First-principles data

compound & space group & case & measured & method & remark & result \\
\hline
orthorhombic InVO4 (indium vanadate) & Cmcm, No. 63 & +1.6% uniaxial deformation along [100], cell otherwise fixed & - & HSE06+BSE & - & binding energy of the first direct exciton 1.057 eV; EX (lowest bright state) 3.759 eV; 589 nm refractive index with excitonic contributions included 2.101 \\
tetragonal NbO (niobium monoxide) & P4/nmm, No. 129 & - & - & PBEsol & - & lowest ω_opt(Γ) (< 0 if imaginary) -213.9 cm⁻¹ \\
YAuIn5 & P4/mmm & - & - & r²SCAN & - & enthalpy of formation -0.37 eV/atom \\
orthorhombic PtNiGeSi & Pmn2_1, No. 31 & - & - & MACE-MPA-0 (machine-learned potential) & - & bulk modulus K 145 GPa \\
Al2AsBi & C222 & - & - & PBEsol & - & enthalpy of formation -0.13 eV/atom \\
tetragonal ordered Sn0.5Ge0.5InN2 & I-42m, No. 121 & - & - & HSE06 & - & lowest ω_opt(Γ) (< 0 if imaginary) 58.85 cm⁻¹ \\
cubic ScPdNiGa & F-43m, No. 216 & with the lattice vectors of TiPdNiGa & - & PBEsol & - & net magnetic moment μ 0.00 μ_B/atom \\
cubic HfTiMoNi & F-43m, No. 216 & - & - & AM05 & - & average volume per atom 15.2 Å^3/atom \\
LaCO3F & P-62m & - & - & SevenNet-0 (machine-learned potential) & - & average volume per atom 12.7 Å^3/atom \\
Mg2InNbO6 & R3 & on the lattice of Mg2LaNbO6 & - & HSE06 & - & computed band gap 4.81 eV \\
trigonal HfSSe & P3m1, No. 156 & 2 GPa & - & r²SCAN+D3(BJ) & without LO-TO splitting & highest-frequency Γ mode without LO–TO splitting 332 cm⁻¹ \\
Mo2GaC MAX phase & - & - & - & PET-OMat-S (machine-learned potential) & without LO-TO splitting & highest-frequency Γ mode without LO–TO splitting 576 cm⁻¹ \\
tetragonal Rh3Cu2In & P4/mmm, No. 123 & with the lattice vectors of Rh3Zn2In & - & r²SCAN & - & mean NN distance 2.621 angstrom; mean distance between the copper site and the 14 closest atoms 2.786 angstrom \\
tetragonal ZnHfN2 & I-42d, No. 122 & biaxially strained by +0.8% in the (001) plane & - & PET-MAD-S 1.6 (machine-learned potential) & - & average volume per atom 13.4 Å^3/atom \\
CsYS2 & R-3m & on the lattice of CsLaS2 & - & r²SCAN & - & mean NN distance 3.060 angstrom; mean distance between the yttrium site and the 6 closest atoms 2.866 angstrom \\
tetragonal PdInAgCu & P4mm, No. 99 & - & - & r²SCAN & - & average volume per atom 16.3 Å^3/atom \\
orthorhombic Ru2RhNiAl4 & Pmm2, No. 25 & under uniaxial strain of -2% in the [100] direction & - & r²SCAN+SOC & - & computed band gap 0.00 eV \\
tetragonal Au2HgGeTe4 & I-42m, No. 121 & under uniaxial strain of +1% in the [100] direction & - & PET-MAD-S 1.6 (machine-learned potential) & - & average volume per atom 31.7 Å^3/atom \\
cotunnite-type magnesium hydride & - & - & MgH2 (P42/mnm): density 1.38 g/cm³ & r²SCAN & - & crystal density 1.805 g/cm³; mean NN distance 1.978 angstrom; a 5.223 angstrom; lattice parameter b 3.108 angstrom; c 5.966 angstrom; shortest distance between magnesium and a neighbouring atom 1.968 angstrom \\
tetragonal YRh2PtB & P4/mmm, No. 123 & - & - & HSE06 & - & average volume per atom 14.8 Å^3/atom \\
K4Ca4BiAs3 & I4mm & - & - & AM05 & doubtful: it includes the strain energy of another functional's geometry & excess enthalpy over a mechanical mixture of P4/nmm KCaAs and P4/nmm KCaBi 7.900 meV/atom \\
orthorhombic In2S (indium(I) sulfide) & Cmcm, No. 63 & biaxially strained by -4.5% in the (001) plane & - & HSE12s & - & average volume per atom 22.8 Å^3/atom \\
monoclinic ordered Cd0.75Zn0.25O & Pm, No. 6 & applied [001]–[010] shear of +5.4% & - & PBEsol & - & lowest ω_opt(Γ) (< 0 if imaginary) 46.80 cm⁻¹ \\
rhombohedral LaPt4Al3 & R-3m, No. 166 & biaxially strained by +0.75% in the (11-20) plane & - & HSE06 & - & lowest ω_opt(Γ) (< 0 if imaginary) 65.71 cm⁻¹ \\
tetragonal V4CrFe & P4/mmm, No. 123 & biaxially strained by +1% in the (001) plane & - & HSE06 & - & near-Fermi-level density of states (DOS, window half-width ≈ 0.2 eV) 0.442 states/eV per atom; elastic strain energy 3.722 meV/atom; avg. in-plane stress (+ = tension) 4.605 GPa \\
monoclinic Rb2HfBr4I2 & C2/m, No. 12 & +2.4% uniaxial deformation along [010], cell otherwise fixed & - & PET-OMat-S (machine-learned potential) & - & elastic strain energy 0.871 meV/atom; σ (uniaxial, tension positive) 0.263 GPa \\
monoclinic SrPtAs2 & P2/m, No. 10 & - & - & PET-OMAD-S (machine-learned potential) & - & average volume per atom 23.1 Å^3/atom \\
Ta4W2Ru3 & P-3m1 & - & - & PBEsol & - & elastic stiffness constant C33 397.2 GPa; elastic stiffness constant C44 97.04 GPa; ν_VRH 0.334; speed of sound (longitudinal, polycrystalline) 4.969 km/s; transverse elastic wave velocity in the polycrystal 2.482 km/s; Debye temperature from elastic constants 330.7 K \\
MgMoSe4 & P2/c & - & - & vdW-DF2 & - & enthalpy of formation -0.53 eV/atom \\
cubic TiFe4Au & F-43m, No. 216 & - & - & EAM (force field) & - & ν_VRH 0.319; speed of sound (longitudinal, polycrystalline) 5.492 km/s; transverse elastic wave velocity in the polycrystal 2.830 km/s; Debye temperature from elastic constants 398.6 K \\
triclinic SnPbGe2Si8 & P1, No. 1 & - & - & r²SCAN & - & directional harmonic mean hole mass ⟨1/mh*⟩⁻¹ 0.153 m_e; maximum zone-centre vibrational frequency of the computational cell 502.2 cm⁻¹; excess enthalpy over a mechanical mixture of Cm SnGeSi4 and Cm PbGeSi4 0.491 meV/atom \\
AgBC4N4 & P-43m & -2% uniaxial strain along [001] & - & LDA & - & average ε∞ 2.532; directionally averaged long-wavelength refractive index 1.591; birefringence Δn (ne − no) -0.013 \\